Simulation summary

Q: What does DFT-r2SCAN give for B$_5$Ga$_2$N$_6$P (space group R3m)?
A: The E$_f$ is -0.53 eV/atom.

Q: What does MACE-MPA-0 (machine-learned potential) give for La$_2$Mg (space group Cmcm)?
A: The E$_f$ is -0.07 eV/atom.

Task: estimate the DFT-HSE06 result for I$_4$Na$_2$Sn (space group Cmmm).
Answer: E$_f$ -1.10 eV/atom

Task: estimate the DFT-PBEsol result for rhombohedral perovskite BaCeO$_3$.
Answer: E$_f$ -3.26 eV/atom
Measurements on BaCeO3 (perovskite, Pnma) find a formation enthalpy of -1688.6 kJ/mol (powder, 298 K, solution calorimetry).